Calculated properties

Ca3PBr2Cl [P4/mmm, No. 123] by LC-ωPBE -> calculated band gap 7.4 eV
Ba2Pt6SnGe [C2/m] by PBEsol -> density of states within about 0.4 eV of the Fermi level 0.346 states/eV per atom
In3FeIr4O14 [R-3m, No. 166] by PET-OMat-S (machine-learned potential) -> elastic Debye temperature 445.0 K
TaNbWSi6 [Fmm2], neutral Ta-on-Si antisite (next to 1 Nb, 5 Si, 1 Ta and 3 W), 27-atom cell by rev-vdW-DF2 -> density of states within about 0.4 eV of the Fermi level 0.311 states/eV per atom
ordered BaIn2.5Al1.5 [P-4m2, No. 115], V_{Al} (q = 0) (4-fold site), 30-atom cell by PBEsol -> density of states within about 0.4 eV of the Fermi level 0.316 states/eV per atom
SrPdRhGe2 [P4/nmm, No. 129] by r2SCAN -> lattice constant a 4.254 Å, lattice constant c 10.62 Å
IrB [Cmcm, No. 63] by MACE-MPA-0 (machine-learned potential) -> energy of formation -0.2 eV/atom
LaY2RhPd2Sn3 [Amm2] by PBEsol -> energy of formation -1.0 eV/atom
Heusler MnCo2Si, Ir_{Co}, 1 in 16 by r2SCAN -> lattice constant a 5.618 Å, mean distance from the doped site to its 8 nearest neighbours 2.498 Å, change in volume per atom 1.788 %
CaFeGe2O6 [C2/c, No. 15] by r2SCAN -> mean distance from Ca to its 8 nearest neighbours 2.489 Å
MgPbSnSe3(11-20) surface [P3m1, No. 156], 10.3 Å film by PBEsol -> surface energy 0.5 J/m2
A15 Mo3Al [Pm-3n], Zn substituting for Al, 1 in 8 by HSE03 -> density of states within about 0.4 eV of the Fermi level 0.362 states/eV per atom
FeRu2B3 [R32, No. 155] by PBEsol -> energy of formation -0.3 eV/atom
VMoAs4 [Cm, No. 8], P_{As} (next to 3 As, 2 Mo and 1 V), 1 in 24 by r2SCAN -> substitution energy -0.3 eV
YIr2O6, (11-20) film, about 10 Å thick (on the ordered crystal's own axes), with N for the outermost O by HSE06 -> calculated band gap 0.0 eV
MoNi7 [Fm-3m, No. 225], Ni_{Mo} (q = 0), 32-atom cell, Ni-rich by PBEsol -> defect formation energy -0.3 eV